Calculated properties

RPBE//r²SCAN+rVV10 run on initially bare ZrN(100), after adsorbing 7.2 F per nm², 0.84 nm² cell finished: φ = 6.02 eV, work function change upon surface modification = 3.90 eV
rev-vdW-DF2//r²SCAN+rVV10 run on ruthenium (10-10) surface, bare before adsorption, with 13.1 × 10¹⁴ Cl atoms/cm² adsorbed, 0.92 nm² cell (remark: a rebuilt layer, which a real surface needn't reach; r2SCAN+rVV10 missed its lab check on level shifts; r2SCAN+rVV10's magnetism here may be an artefact) finished: φ = 6.37 eV, work function change upon surface modification = 1.35 eV
rev-vdW-DF2 run on adsorbed layer of CHC on Al-terminated Ni2Al3(10-11), 1.21 nm² cell (remark: the surface itself rearranges; at best metastable in rev-vdW-DF2) finished: electron work function at a surface coverage of 9.1 nm⁻² = 3.50 eV, Δq_Bader per adsorbate (mean, negative for electron gain) at 9.1 nm⁻² = -1.73 e, electron work function at a surface coverage of 10.8 nm⁻² = 3.27 eV, Δq_Bader per adsorbate (mean, negative for electron gain) at 10.8 nm⁻² = -1.53 e
r²SCAN on rescaled PBEsol geometries run on Co (space group Fm-3m), suspended (110)-oriented film, 1.1 nm in thickness,, 9 atomic layers (remark: this method missed its lab check on elements' work functions) finished: electron work function = 4.56 eV
PBEsol on rescaled r²SCAN geometries run on Mo3Si (space group Pm-3n), free-standing 0.96 nm diameter [100] nanowire, 24 atoms per repeat, as Mo18Si6 (remark: this method missed its lab check on elements' work functions) finished: electron work function = 4.35 eV
rev-vdW-DF2//r²SCAN+rVV10 run on iridium (111) surface, bare before adsorption, with 11.8 × 10¹⁴ O atoms/cm² adsorbed, 0.76 nm² cell (remark: a rebuilt layer, which a real surface needn't reach; r2SCAN+rVV10 missed its lab check on level shifts) finished: φ = 6.50 eV, work function change upon surface modification = 0.73 eV
r2SCAN run on TaAs (space group I4_1md), suspended (001)-oriented film, 1.17 nm in thickness,, 8 atomic layers, unlike faces with the top one Ta-terminated, with 8.4 H atoms/nm² adsorbed in an ordered layer on the top face (remark: this method missed its lab check on elements' work functions) finished: WF (avg. of top and bottom faces) = 5.23 eV
rev-vdW-DF2 run on adsorbed CH3O on the (100) surface of rhodium, 1.16 nm² cell finished: electron work function at a surface coverage of 0.9 nm⁻² = 5.01 eV, Δq_Bader per adsorbate (mean, negative for electron gain) at 0.9 nm⁻² = -0.41 e, electron work function at a surface coverage of 2.6 nm⁻² = 4.48 eV, Δq_Bader per adsorbate (mean, negative for electron gain) at 2.6 nm⁻² = -0.41 e, electron work function at a surface coverage of 4.3 nm⁻² = 4.15 eV, Δq_Bader per adsorbate (mean, negative for electron gain) at 4.3 nm⁻² = -0.44 e